Formula & Symmetry & System & Theory & Remark & Result \\
\hline
a shorted capacitor of wurtzite Zn0.67Mg0.33O (0001) between Pd(111) electrodes & - & 8 cation planes thick, ordered alloy with zigzag chains of the rarer cation, fcc Pd strained to fit the film, abrupt single-domain model & PBEsol on r2SCAN+rVV10 geometries & the same calculation in HSE06 missed its lab check; sensitive to spin & electron barrier (interface that the polarization points away from) 0.34 eV; electron barrier (interface that the polarization points toward) 0.54 eV; hole barrier (interface that the polarization points away from) 1.28 eV; hole barrier (interface that the polarization points toward) 1.08 eV \\
a Si vacancy with added 2 H near the interface of pseudomorphic Si0.5Ge0.5 on Si(001) & - & 3.4 Å into the Si from interface 1 & HSE06 hybrid DFT & one site in one model & net spin moment (charge state -1) 1 μB; largest Hirshfeld spin of one atom, on Si (charge state -1) 0.23 μB \\
monoclinic hafnium(IV) oxide & #14 & Sc on the Hf site complexed with Ta on the Hf site, charge -1, spin 1/2, about C1 symmetry, nucleus: Sc with 7 O at 2.06 to 2.34 Å, part of the defect, 3.25 Å from the atom with the most spin & r2SCAN on HSE06 geometries & not checked against measurements & quadrupole coupling eQVzz/h of ⁴⁵Sc -8.47 MHz \\
amorphous In-Ga-Zn oxide (In:Ga:Zn = 2:3:1) & - & Ga atom (bonded to 5 O at 1.83 to 2.06 Å), defect-free, quenched sample 3 & r2SCAN with semicore states & such values missed their lab check; a learned potential made the glass & quadrupole coupling C_Q of ⁷¹Ga 9.1 MHz \\
the reaction AlH(EtCp)* → Al(EtCp)* + H* on Al/Ru-terminated RuAl(110) & - & - & harmonic transition-state theory on rev-vdW-DF2 & this method missed its lab check on barriers; no saddle, as the path falls straight to the products & log10 of the backward rate constant in s⁻¹ (300 °C, per site at unit coverages) 12.3 \\
(Si, Ce)-codoped t-ZrO$_{2}$ (P42/nmc) with dopants on 3.12% and 3.12% of cation sites, respectively & - & stress-free, one quasi-random Zr30SiCeO64 cell & HSE06 on r2SCAN+rVV10 geometries & not checked against measurements & computed band gap (counting any defect levels) 4.2 eV \\
N on O's site near the interface of SiO2 on Si(001) & - & 1.3 Å into the amorphous SiO2 from interface 2, at a site bonded to 2 Si, Fermi level at the VBM of Si, against N2 molecules and O2 molecules & HSE06 hybrid DFT & one site in one model; includes a wider rearrangement of the stack; not checked against measurements & formation energy (charge +1) 5.19 eV; formation energy (charge 0) 4.83 eV; formation energy (charge -1) 4.57 eV \\
NH$_{2}$- and NH-covered beta-phase Si$_{3}$N$_{4}$(0001) (6.0 and 6.0 per nm², respectively) & - & Si atom (in C4H12N2Si; bonded to H and 2 N, and to N of the surface) of the adsorbed product of the step N-SiH(NMe2)2* + H → N-SiH(NMe2)(NMeCH2)* + H2 (earlier: SiH(NMe2)3 binds at N-H and loses NMe2 as HNMe2), coverage 0.67 per nm² & PBEsol ΔSCF on r2SCAN+rVV10 geometries & its lab check passed, but had no case like this; the product may have lower forms & core-level Si 2p3/2 binding energy (from the vacuum level of the adsorbate-free surface, calibrated to one measured line) 105.06 eV; core-level Si 2p3/2 binding-energy shift (relative to the substrate's own line) 0.51 eV \\
amorphous In-Ga-Zn oxide (In:Ga:Zn = 2:1:2) & - & O atom (bonded to 1 In, 2 Ga and 1 Zn at 1.88 to 2.29 Å), defect-free, quenched sample 5 & r2SCAN with semicore states & such values missed their lab check; a learned potential made the glass & quadrupole coupling C_Q of ¹⁷O 1.29 MHz \\
hafnon (hafnium(IV) silicate) & - & Ti on the Hf site complexed with a Si vacancy, charge -1, spin 1/2, about C2v symmetry, nucleus: O with 1 O at 1.31 Å and 2 Hf at 2.14 to 2.81 Å, with the most spin, mean of 2 alike & PBEsol on HSE06 geometries & the sign means little, as η is near 1 & quadrupole coupling eQVzz/h of ¹⁷O -13.5 MHz \\
bare (111)-oriented gold surface & - & ordered monolayer of the alcohol C8H18O (R-OH → RO* + ½ H2, R = octyl), 4.58 molecules per nm², 1 per cell & r2SCAN+rVV10 on rev-vdW-DF2 geometries & not checked against measurements; without the herringbone reconstruction & reaction energy per molecule (from the uncoated surface and the gas, negative if favourable) 0.19 eV; work function of the uncoated surface 5.25 eV \\
interstitial O near the interface of SiO2 on Si3N4 & - & 1.5 Å into the amorphous Si3N4 from interface 2, bonded to 3 Si at charge +2, bonded to 2 Si at charge -2, Fermi level at the VBM of amorphous Si3N4, against O2 molecules & HSE06 hybrid DFT & one site in one model; the defect moves or rebonds away from this site; its depth differs with its charge; not checked against measurements & formation energy (charge -1) 2.24 eV; formation energy (charge -2) 3.89 eV \\